{"compound": "Mo2TaW2N5", "space_group": "P3m1", "method": "OFR2", "formation energy [eV per atom]": -0.60}
{"compound": "CsNaHgTe2", "space_group": "I-4m2", "method": "hybrid DFT (HSE06)", "formation energy [eV per atom]": -0.84}
{"compound": "GaB₃N₄", "space_group": "P4̄3m", "method": "RPA@r2SCAN", "formation energy [eV per atom]": -0.79}
{"compound": "LiS8", "space_group": "C2", "method": "hybrid DFT (HSE06)", "remark": "doubtful: it includes the strain energy of another functional's geometry", "formation energy [eV per atom]": 0.03}
{"compound": "TiMoN", "space_group": "Pmn2₁", "method": "hybrid DFT (HSE06)", "formation energy [eV per atom]": -0.94}
{"compound": "Rb2TeBr4I2", "space_group": "C2/m", "method": "DFT-LDA", "remark": "doubtful: it includes the strain energy of another functional's geometry", "formation energy [eV per atom]": -1.24}
{"compound": "CaPdCl₅", "space_group": "C2/c", "method": "DFT (r2SCAN)", "formation energy [eV per atom]": -1.49}
{"compound": "Cd₆TeSe₅", "space_group": "Cm", "method": "PET-OMat-S (machine-learned potential)", "formation energy [eV per atom]": -0.59}
{"compound": "InGa₂AlAs₄", "space_group": "R3m", "method": "PET-MAD-S 1.6 (machine-learned potential)", "formation energy [eV per atom]": -0.45}
{"compound": "Os₃As₂", "space_group": "P3̄m1", "method": "SevenNet-0 (machine-learned potential)", "formation energy [eV per atom]": 0.33}
{"compound": "SrTlO₆I", "space_group": "P312", "method": "DFT (PBEsol)", "formation energy [eV per atom]": -1.20}
{"compound": "CaMgZn", "space_group": "I4mm", "method": "PET-OMat-S (machine-learned potential)", "formation energy [eV per atom]": -0.14}